{"formula": "rock-salt BaO", "xc": "r2SCAN", "G [GPa]": 37, "E [GPa]": 96, "experimental value": "shear modulus 36.7 GPa"}
{"formula": "GaTa4Si", "sg": "I422", "xc": "r2SCAN", "G [GPa]": 131, "E [GPa]": 327}
{"formula": "Pb2CoLa6", "sg": "Fm-3m", "xc": "r2SCAN", "G [GPa]": 21, "E [GPa]": 54}
{"formula": "Hf2Ba3O7", "sg": "I4/mmm", "xc": "r2SCAN", "G [GPa]": 75, "E [GPa]": 189}
{"formula": "Ba4Te2I3", "sg": "P-3m1", "xc": "r2SCAN", "G [GPa]": 6, "E [GPa]": 16}
{"formula": "CuSc3Si2", "sg": "Pnma", "xc": "r2SCAN", "G [GPa]": 62, "E [GPa]": 152}
{"formula": "Bi2AgNi", "sg": "P-3m1", "xc": "r2SCAN", "G [GPa]": 27, "E [GPa]": 73}
{"formula": "Y6C3Se2", "sg": "C2/m", "xc": "r2SCAN", "G [GPa]": 58, "E [GPa]": 142}
{"formula": "trirutile NiSb2O6", "xc": "r2SCAN", "G [GPa]": 102, "E [GPa]": 263}
{"formula": "Cd3Na2Cl8", "sg": "R-3m", "xc": "r2SCAN", "G [GPa]": 9, "E [GPa]": 23}
{"formula": "PdNi2Si", "sg": "Cmcm", "xc": "r2SCAN", "G [GPa]": 68, "E [GPa]": 182}
{"formula": "AlW3", "sg": "Pm-3n", "xc": "r2SCAN", "G [GPa]": 155, "E [GPa]": 389}